Simulation summary

Ca2AgBiS4 [P2/m] by sX-LDA → computed E_gap 1.88 eV
SrCoZnGa2 [P4/mmm] by HSE03 → computed E_gap 0.00 eV
TiW2NiSi4 [Pm], +2.4% uniaxial strain along [010] by HSE → computed E_gap 0.00 eV
Rb2NaNF6 [Fm-3m] by GW (G₀W₀@PBE) → computed E_gap 5.62 eV
Sc3O4Br [P4/mmm] by PBE0-1/3 → computed E_gap 4.54 eV
CsYMnCl6 [P-31m] by r²SCAN → computed E_gap 1.53 eV
Sr2Mo2CP2 [C2/m], -1% biaxial strain in the (100) plane by GGA-PBEsol → computed E_gap 0.00 eV
V3ZnN2 [P63/mmc], on the lattice of Ti3ZnN2 by r²SCAN → computed E_gap 0.00 eV
Cs2Rb2TeSe [C2/c], Imma order by r2SCAN50 → computed E_gap 4.80 eV
AgCo4MnSe8 [F-43m] by HSE → computed E_gap 0.00 eV
orthorhombic V2O5 [Pmmn], +3% shear strain between [001] and [010] by r²SCAN → computed E_gap 2.03 eV [experiment: unstrained V2O5 (Pmmn): band gap 2.4 eV]
Ni8Ga [I4/mmm] by HSE (remark: doubtful: the cell isn't fully relaxed) → computed E_gap 0.00 eV
MnFeGe [P6_3/mmc] by OFR2 → computed E_gap 0.00 eV
FeGe2F6 [P-1], -1% biaxial strain in the (001) plane by PBEsol+DMFT → computed E_gap 2.94 eV
Cu2ZnPbS4 [P-42m] by HSE → computed E_gap 0.00 eV
La2Fe2O3S2 [I4/mmm], spins ferromagnetic by r²SCAN → computed E_gap 0.00 eV
ordered GaP0.5Sb0.5 [Pmc2_1] by r2SCAN+rVV10 → computed E_gap 0.48 eV
ordered AlP0.5Sb0.5 [P3m1], on the lattice of Ga2PSb by r2SCAN-L → computed E_gap 0.58 eV
C20H20F6O4PS12 [P-1], +0.75% uniaxial strain along [010] by vdW-DF-cx → computed E_gap 0.00 eV
Na2In2S3Te [C2], on the lattice of Ag2In2S3Te by M06 → computed E_gap 3.37 eV
V2NbGa2 [P4/mbm], -2.4% uniaxial strain along [110] by r²SCAN → computed E_gap 0.00 eV
Ta3Nb2CrC6 [P3m1] by r²SCAN → computed E_gap 0.00 eV
TiZnAl [P6_3/mmc] by PBEsol+SOC → computed E_gap 0.00 eV
AuPd3 [Cmmm], at 3 GPa by HSE → computed E_gap 0.00 eV